Calculated properties

CaAuZn2Ge in I4mm | vdW-DF-C09 | computed band gap 0.00 eV
tantalum vanadium molybdenum oxide (TaV2MoO6) in R3 | DFT-PBEsol (remark: doubtful: it relaxed to a cell whose proportions differ from the given one's by over 8%) | formation energy -2.18 eV per atom
lanthanum zirconium tantalum germanide (La2ZrTaGe2) in Immm | DFT-PBEsol | volume 23.4 Å³ per atom
BiN2F5 in Immm, +3.6% [010]/[100] shear strain | PET-OMAD-S+D3(BJ) (machine-learned potential) | lowest optical phonon at the zone centre (negative if imaginary) 31.57 cm⁻¹